Calculated properties

ordered PbSn0.5Si0.5Cl6 in C2; optB88-vdW (remark: doubtful: the cell and its end members may not have kept one structure); energy of mixing from PbSiCl6 and PbSnCl6 in the P312 structure -0.237 meV/atom